With MACE-MPA-0 (machine-learned potential), we obtain for Cu₂PtRh (space group P3m1) (remark: without LO-TO splitting) a highest optical phonon frequency at Γ of 233 1/cm.